DFT results

When a (100) slab of VSiSb (No. 129) (film thickness 5.3 Å) is calculated with DFT-LDA, the work function is 4.75 eV.